Relaxed structures from a DFT study of an ordered monolayer of the phosphonic acid C12H27O3P (R-PO(OH)2 → RPO3H* + H*, R = dodecyl, H* on a surface anion) on bare rutile SnO2(110)

They can include metastable forms, forms that only their symmetry keeps from distorting, and reference structures, such as a clean host or a free molecule. Many lattices were held, and may come from another functional. Learned potentials proposed many of the starting structures, and made any amorphous part.

A slab (24 C, 54 H, 54 O, 2 P and 24 Sn atoms), relaxed in rev-vdW-DF2 with the first 36 atoms held:
158
Lattice="-9.0874 1.8329 0 1.2239 -7.3316 0 0 0 54" pbc="T T F"
O -0.701 -4.583 1
O -7.167 -0.917 1
O -4.546 0.916 1
Sn -2.011 -5.499 2.164
Sn 0.61 -3.666 2.164
Sn -5.856 0 2.164
O -5.841 -5.604 2.286
O -3.22 -3.771 2.286
O -7.269 -3.562 2.285
O -0.599 -1.938 2.286
O -4.648 -1.729 2.285
O -2.027 0.104 2.285
Sn -5.245 -3.666 2.57
Sn -2.623 -1.833 2.57
Sn -0.002 0 2.57
O -0.701 -4.583 3.616
O -7.167 -0.917 3.616
O -4.546 0.916 3.616
O -5.245 -3.666 4.556
O -2.624 -1.833 4.556
O -0.003 0 4.556
Sn -0.701 -4.582 5.634
Sn -7.167 -0.917 5.634
Sn -4.546 0.916 5.634
O -1.258 -6.576 5.745
O -2.765 -4.422 5.744
O -7.725 -2.91 5.745
O -0.144 -2.589 5.744
O -5.103 -1.077 5.745
O -6.61 1.077 5.744
Sn -6.555 -4.582 5.898
Sn -3.934 -2.749 5.898
Sn -1.313 -0.916 5.898
O -5.245 -3.666 7.166
O -2.623 -1.833 7.166
O -0.002 0 7.166
O -3.328 -6.4 7.775
O -0.7 -4.58 7.774
O -7.176 -0.908 7.772
Sn -2.013 -5.491 9.105
Sn 0.604 -3.663 9.108
Sn -5.859 0.009 9.092
Sn 1.213 -7.328 9.242
O -5.813 -5.637 9.222
O -3.191 -3.81 9.189
Sn -5.244 -3.653 9.247
O -7.301 -3.513 9.199
O -0.572 -1.978 9.189
O -4.684 -1.675 9.166
O -2.063 0.155 9.171
Sn -2.629 -1.826 9.251
O -7.149 -0.918 10.437
O -0.712 -4.581 10.454
O -4.541 0.907 10.458
O -5.214 -3.63 11.313
O -2.677 -1.773 11.3
O -0.046 0.005 11.298
O -0.156 -2.548 12.444
Sn -3.332 -6.387 12.536
Sn -6.561 -4.577 12.548
Sn -0.722 -4.531 12.55
O -7.739 -2.898 12.475
Sn -7.194 -0.901 12.511
O -6.62 1.074 12.539
O -1.27 -6.519 12.638
O -2.776 -4.397 12.557
Sn -3.929 -2.707 12.681
O -5.14 -1.043 12.682
Sn -1.353 -0.898 12.652
O -9.032 1.815 13.947
O -5.274 -3.713 13.961
O -2.613 -1.824 13.968
O -3.386 -6.215 14.594
O -0.495 -4.346 14.628
O -7.403 -1.082 14.61
H -7.931 -4.862 14.712
H -5.869 -3.392 14.717
H -2.956 -1.161 15.046
P -8.234 -2.221 15.359
O -7.374 -3.474 15.525
H -6.34 -0.519 15.647
P -4.371 0.437 15.944
O -3.189 -0.559 15.966
H -0.955 -1.8 16.423
O -5.702 -0.274 16.402
H -4.414 -4.33 16.478
H -8.362 0.59 16.455
H -1.967 -5.06 16.743
C 0.487 -3.336 16.973
C -0.005 -1.883 16.98
C -2.815 -5.632 17.16
C -4.01 -4.712 17.433
H -0.238 -4.008 17.463
H -7.661 -1.594 17.548
H -2.862 -2.921 17.789
H -5.296 -2.29 17.836
H -0.185 -7.005 17.869
H -4.823 -5.293 17.906
H -2.467 -6.125 18.084
H -7.563 -4.789 18.083
C -3.606 -3.541 18.326
C -0.192 -1.377 18.413
C 0.694 -7.219 18.508
C -4.779 -2.658 18.74
H -0.988 -1.965 18.908
H -3.566 -0.9 19.026
H -8.356 0.257 18.991
H -5.953 -0.136 19.09
H -3.096 -3.927 19.232
H -5.519 -3.261 19.303
H -0.728 -5.01 19.44
C -4.33 -1.471 19.59
H -8.102 -2.868 19.746
C 0.412 -6.781 19.948
C -5.464 -0.534 20
C 0.116 -5.289 20.102
H -1.666 -0.032 20.344
H -2.979 -6.142 20.352
H -5.363 -5.334 20.375
H -3.814 -1.843 20.498
H -6.243 -1.112 20.537
H -7.812 -5.214 20.587
C -4.995 0.622 20.881
H -1.347 -3.105 21.001
C -4.888 -5.75 21.286
H 0.357 -2.8 21.341
C -0.225 -4.878 21.535
H -3.61 -4.043 21.64
C -0.519 -3.385 21.684
H -6.01 -3.239 21.704
H -4.513 0.217 21.793
H -6.908 1.019 21.813
H -1.099 -5.46 21.884
H 0.61 -5.156 22.205
C -4.4 -4.607 22.174
C -5.504 -3.642 22.603
H -2.007 -1.205 22.556
H -4.215 -1.935 22.886
H -0.307 -0.889 22.911
H -6.619 -1.098 23.011
H -3.913 -5.03 23.076
C -0.883 -2.97 23.109
H -6.28 -4.198 23.166
C -1.184 -1.477 23.247
H -1.763 -3.552 23.445
C -4.99 -2.481 23.455
H -0.058 -3.243 23.794
C -6.09 -1.511 23.886
H -1.583 -6.682 24.134
H -4.48 -2.886 24.349
H 0.111 -6.263 24.461
H -6.839 -2.017 24.517
H -5.683 -0.665 24.462
C -1.56 -1.06 24.669
C -0.719 -6.916 24.78
H -2.401 -1.687 25.019
H -0.714 -1.279 25.346
H -0.987 -6.64 25.812

A slab (24 C, 54 H, 54 O, 2 P and 24 Sn atoms), relaxed in rev-vdW-DF2 with the first 36 atoms held:
158
Lattice="7.8635 5.4987 0 -3.8451 5.4987 0 0 0 54" pbc="T T F"
O 0.697 4.582 1
O 3.318 6.415 1
O 5.939 8.248 1
Sn -0.614 3.666 2.164
Sn 2.007 5.498 2.164
Sn 4.628 7.331 2.164
O 0.594 1.937 2.285
O 3.216 3.77 2.285
O -1.823 5.394 2.286
O 5.837 5.603 2.285
O 0.799 7.226 2.286
O 3.42 9.059 2.286
Sn 2.619 1.833 2.57
Sn 5.24 3.666 2.57
Sn 7.861 5.499 2.57
O 0.697 4.582 3.616
O 3.318 6.415 3.616
O 5.939 8.248 3.616
O 2.619 1.833 4.556
O 5.24 3.666 4.556
O 7.861 5.499 4.556
Sn 0.696 4.582 5.634
Sn 3.317 6.415 5.634
Sn 5.939 8.248 5.634
O 0.139 2.589 5.745
O 2.76 4.421 5.745
O -1.367 4.743 5.744
O 5.381 6.254 5.745
O 1.254 6.576 5.744
O 3.875 8.409 5.744
Sn 1.308 0.917 5.898
Sn 3.929 2.749 5.898
Sn 6.551 4.582 5.898
O 2.619 1.833 7.166
O 5.24 3.666 7.166
O 7.861 5.499 7.166
O 0.695 4.575 7.777
O 3.322 6.413 7.772
O 5.94 8.244 7.776
Sn -0.611 3.667 9.113
Sn 2.002 5.493 9.097
Sn 4.629 7.332 9.106
Sn 0.004 0.002 9.241
O 0.566 1.984 9.186
O 3.181 3.814 9.18
O -1.788 5.349 9.174
O 5.806 5.642 9.22
O 0.829 7.176 9.166
O 3.447 9.017 9.204
Sn 1.388 9.156 9.245
Sn -1.224 7.329 9.253
O -1.919 2.758 10.446
O 3.299 6.409 10.438
O 0.695 4.596 10.479
O -3.799 5.509 11.296
O -1.211 7.325 11.301
O 1.356 9.104 11.306
O 3.879 8.399 12.423
O 5.383 6.237 12.454
Sn 3.323 6.423 12.509
Sn 5.93 8.249 12.534
Sn 2.711 10.059 12.525
O 0.114 2.596 12.565
O 2.762 4.449 12.61
Sn 0.696 4.575 12.579
O -1.369 4.729 12.637
Sn 1.32 0.939 12.657
Sn 3.896 2.737 12.692
O 1.273 6.567 12.693
O 1.479 9.133 13.949
O 4.01 10.909 13.931
O 2.566 1.873 13.963
O 3.58 6.608 14.624
O 5.733 8.057 14.605
H 5.228 4.305 14.709
O 0.741 4.434 14.673
H 7.28 5.729 14.701
H -1.11 6.625 15.103
P 4.958 6.928 15.351
O 5.782 5.651 15.504
H 2.294 6.466 15.473
P 0.429 5.276 15.914
O -0.979 5.929 15.927
O 1.481 6.437 16.091
H 4.472 9.649 16.439
H 2.892 8.909 16.758
C 4.581 7.559 16.998
C 3.94 8.945 17.103
H 1.204 3.414 17.176
C 0.497 4.236 17.384
H -0.508 3.79 17.486
H 3.968 6.789 17.503
H 5.563 7.549 17.506
H -0.307 0.52 17.947
H 0.014 6.902 18.049
H 1.965 5.327 18.533
C 4.01 9.465 18.544
C 0.911 5.018 18.644
H 6.108 5.245 18.601
C 7.203 5.334 18.743
H -2.79 4.028 18.846
C 0.063 6.257 18.943
H -0.982 5.959 19.156
H 3.544 8.729 19.232
H 3.799 3.493 19.313
H -0.827 2.461 19.467
H 0.883 4.325 19.506
H 1.692 7.295 19.905
C 7.509 5.953 20.109
C 0.619 7.092 20.093
H 0.741 0.584 20.207
C -1.039 1.803 20.333
C 3.73 2.922 20.261
H 5.725 7.165 20.346
H 2.649 2.73 20.421
H 3.686 5.708 20.639
H -1.14 4.489 20.899
H 7.217 5.251 20.915
H 0.582 6.519 21.039
H 5.352 3.946 21.255
C 4.27 3.771 21.409
C -0.595 2.522 21.608
H 0.502 2.671 21.575
C 3.557 5.113 21.566
H 2.467 4.94 21.663
C -1.283 3.873 21.807
H -2.376 3.721 21.896
H 3.513 7.876 21.995
H -1.372 6.601 22.293
H 4.189 3.201 22.354
H -0.782 1.876 22.489
H 5.137 6.087 22.682
C 4.045 5.926 22.765
H 0.316 4.818 22.917
C 3.341 7.273 22.909
C -0.775 4.652 23.02
H 2.247 7.109 22.958
C -1.475 5.996 23.214
H -2.562 5.83 23.341
H 3.28 10.013 23.337
H 2.21 3.25 23.715
H 3.895 5.335 23.69
H -0.899 4.038 23.934
C 3.784 8.07 24.135
H 4.88 8.224 24.101
H 0.137 6.995 24.253
H 1.99 9.264 24.279
C 3.083 9.424 24.254
C -0.942 6.796 24.403
C 2.156 2.614 24.615
H 1.089 2.431 24.823
H 3.589 7.475 25.048
H -1.01 6.179 25.318
H 2.57 3.189 25.458
H -3.265 4.908 25.482
H 6.852 5.706 25.523
C 3.511 10.225 25.483
H 3.267 9.685 26.412

A slab (24 C, 54 H, 54 O, 2 P and 24 Sn atoms), relaxed in rev-vdW-DF2 with the first 36 atoms held:
158
Lattice="-9.0874 1.8329 0 1.2239 -7.3316 0 0 0 54" pbc="T T F"
O -0.701 -4.583 1
O -7.167 -0.917 1
O -4.546 0.916 1
Sn -2.011 -5.499 2.164
Sn 0.61 -3.666 2.164
Sn -5.856 0 2.164
O -5.841 -5.604 2.286
O -3.22 -3.771 2.286
O -7.269 -3.562 2.285
O -0.599 -1.938 2.286
O -4.648 -1.729 2.285
O -2.027 0.104 2.285
Sn -5.245 -3.666 2.57
Sn -2.623 -1.833 2.57
Sn -0.002 0 2.57
O -0.701 -4.583 3.616
O -7.167 -0.917 3.616
O -4.546 0.916 3.616
O -5.245 -3.666 4.556
O -2.624 -1.833 4.556
O -0.003 0 4.556
Sn -0.701 -4.582 5.634
Sn -7.167 -0.917 5.634
Sn -4.546 0.916 5.634
O -1.258 -6.576 5.745
O -2.765 -4.422 5.744
O -7.725 -2.91 5.745
O -0.144 -2.589 5.744
O -5.103 -1.077 5.745
O -6.61 1.077 5.744
Sn -6.555 -4.582 5.898
Sn -3.934 -2.749 5.898
Sn -1.313 -0.916 5.898
O -5.245 -3.666 7.166
O -2.623 -1.833 7.166
O -0.002 0 7.166
O -3.34 -6.392 7.775
O -0.713 -4.566 7.77
O -7.176 -0.9 7.771
Sn -2.019 -5.49 9.097
Sn 0.605 -3.659 9.099
Sn -5.865 0.011 9.097
O -2.07 0.159 9.141
Sn 1.209 -7.321 9.24
O -5.814 -5.635 9.222
O -3.197 -3.804 9.231
Sn -5.256 -3.649 9.248
O -7.306 -3.507 9.157
O -0.573 -1.978 9.196
O -4.682 -1.672 9.175
Sn -2.627 -1.817 9.26
O -0.697 -4.601 10.44
O -7.142 -0.937 10.444
O -4.536 0.894 10.458
O 1.157 -7.276 11.274
O -5.286 -3.595 11.316
O -2.66 -1.712 11.323
O -0.166 -2.542 12.432
Sn -3.351 -6.373 12.53
Sn -0.733 -4.53 12.517
O -2.778 -4.374 12.472
O -7.75 -2.882 12.528
Sn -7.208 -0.9 12.524
O -6.638 1.068 12.493
Sn -6.595 -4.58 12.601
Sn -3.934 -2.694 12.611
O -1.309 -6.509 12.696
Sn -1.301 -0.845 12.702
O -5.148 -1.036 12.76
O -7.846 -5.424 13.961
O -5.183 -3.726 13.972
O -2.606 -1.854 13.976
H -4.675 -4.462 14.418
O -3.621 -5.978 14.576
O -0.633 -4.267 14.603
O -7.45 -1.164 14.654
H -2.981 -1.239 14.769
H -7.878 -4.338 15.052
P -8.411 -2.175 15.384
O -7.703 -3.537 15.698
H -6.418 -0.48 15.698
O -3.351 -0.363 15.811
P -4.503 0.607 15.912
H -1.097 -1.744 16.427
O -5.843 -0.069 16.422
H -8.507 0.65 16.468
H -4.683 -4.21 16.56
H -2.164 -4.824 16.667
C 0.346 -3.279 16.989
C -0.15 -1.827 16.988
C -2.962 -5.438 17.119
C -4.178 -4.575 17.473
H -0.367 -3.951 17.498
H -7.79 -1.531 17.548
H -3.072 -2.742 17.743
H -5.5 -2.165 17.849
H -0.343 -6.964 17.865
H -2.543 -5.917 18.021
H -4.924 -5.19 18.008
H -7.729 -4.741 18.128
C -3.777 -3.371 18.321
C -0.353 -1.332 18.425
C 0.519 -7.178 18.525
C -4.963 -2.512 18.75
H -1.15 -1.931 18.906
H -3.794 -0.719 18.991
H -8.522 0.305 19.011
H -6.19 -0.015 19.093
H -3.226 -3.718 19.219
H -5.679 -3.126 19.331
H -0.903 -4.964 19.435
C -4.529 -1.305 19.577
H -8.282 -2.844 19.787
C 0.202 -6.751 19.961
C -5.681 -0.395 19.999
C -0.08 -5.257 20.118
H -3.236 -5.968 20.315
H -1.893 0.005 20.329
H -5.639 -5.222 20.385
H -3.987 -1.653 20.479
H 1.045 -7.031 20.623
H -6.437 -0.987 20.552
C -5.226 0.779 20.864
H -1.558 -3.069 20.993
C -5.135 -5.619 21.288
H 0.142 -2.771 21.363
C -0.453 -4.847 21.543
H -3.888 -3.881 21.603
C -0.743 -3.353 21.689
H -6.302 -3.126 21.706
H -4.715 0.392 21.768
H -7.127 1.133 21.837
H -1.338 -5.426 21.868
H 0.364 -5.132 22.232
C -4.656 -4.457 22.157
H -2.244 -1.173 22.546
C -5.771 -3.511 22.599
H -4.507 -1.78 22.848
H -0.548 -0.86 22.917
H -6.921 -0.982 23.003
H -4.143 -4.862 23.052
C -1.129 -2.939 23.109
H -6.524 -4.079 23.181
C -1.429 -1.447 23.245
H -2.015 -3.52 23.43
C -5.264 -2.335 23.433
H -0.316 -3.215 23.807
C -6.373 -1.38 23.874
H -1.839 -6.655 24.109
H -4.734 -2.724 24.323
H -5.973 -0.524 24.44
H -0.151 -6.231 24.457
H -7.105 -1.895 24.518
C -1.818 -1.028 24.663
C -0.983 -6.885 24.766
H -2.659 -1.657 25.007
H -0.977 -1.243 25.348
H -1.265 -6.608 25.794

A slab (12 C, 27 H, 35 O, 1 P and 16 Sn atoms), relaxed in rev-vdW-DF2 with the first 24 atoms held:
91
Lattice="-6.4663 3.6658 0 -5.2423 -3.6658 0 0 0 54" pbc="T T F"
O -7.167 -0.917 1
O -4.546 0.916 1
Sn -5.856 0 2.164
Sn -3.235 1.833 2.164
O -4.648 -1.729 2.285
O -9.686 -0.105 2.286
O -2.027 0.104 2.285
O -7.065 1.728 2.286
Sn -2.623 -1.833 2.57
Sn -0.002 0 2.57
O -7.167 -0.917 3.616
O -4.546 0.916 3.616
O -2.624 -1.833 4.556
O -0.003 0 4.556
Sn -7.167 -0.917 5.634
Sn -4.546 0.916 5.634
O -5.103 -1.077 5.745
O -9.231 -0.756 5.744
O -2.482 0.756 5.745
O -6.61 1.077 5.744
Sn -3.934 -2.749 5.898
Sn -1.313 -0.916 5.898
O -2.623 -1.833 7.166
O -0.002 0 7.166
O -7.174 -0.913 7.779
O -4.546 0.924 7.778
Sn -8.482 -1.828 9.123
Sn -5.856 0.002 9.1
Sn -2.623 -1.825 9.242
O -4.678 -1.685 9.198
O -9.659 -0.143 9.204
Sn -0.009 0.003 9.242
O -2.061 0.155 9.17
O -7.036 1.688 9.193
O -7.152 -0.913 10.458
O -4.553 0.903 10.46
O -2.614 -1.8 11.3
O -0.037 0.008 11.3
O -9.244 -0.74 12.419
Sn -7.178 -0.921 12.545
O -2.467 0.736 12.503
Sn -3.948 -2.726 12.554
O -5.121 -1.049 12.612
Sn -4.534 0.924 12.556
O -6.601 1.07 12.629
Sn -7.768 2.737 12.658
O -5.233 -3.603 13.961
O -2.681 -1.821 13.955
O -7.441 -1.022 14.587
O -4.346 1.139 14.607
H -11.1 -0.245 14.73
H -9.061 1.188 14.731
P -8.772 -1.398 15.335
O -9.646 -0.154 15.553
H -1.77 0.132 15.764
H -3.14 -0.586 16.621
C -2.334 0.165 16.712
H -6.853 1.85 16.806
C -2.956 1.559 16.886
H -7.453 -1.389 17.268
H -3.796 1.547 17.599
H -5.767 -3.165 17.835
H -8.19 1.33 17.843
C -7.335 2.032 17.789
C -1.385 -0.196 17.854
H -5.452 -0.006 17.942
H -1.89 -0.036 18.826
H -5.465 2.403 18.802
C -5.859 0.274 18.936
C -6.336 1.726 18.905
H -3.881 -1.698 19.048
H -6.73 -0.389 19.102
H -3.949 0.678 19.873
H -6.792 1.976 19.883
C -4.322 -1.449 20.033
C -4.812 -0.002 20.015
H -8.868 0.235 20.127
H -5.187 -2.129 20.157
H -2.432 -1.055 21.016
H -5.234 0.256 21.006
C -3.297 -1.737 21.131
C -9.272 0.48 21.129
H -7.333 -1.541 21.18
H -10.135 -0.198 21.281
H -7.345 0.864 22.027
H -3.74 -1.501 22.118
C -7.733 -1.265 22.171
C -8.207 0.189 22.186
H -3.321 1.711 22.393
H -6.939 -1.444 22.913
H -8.607 0.439 23.186
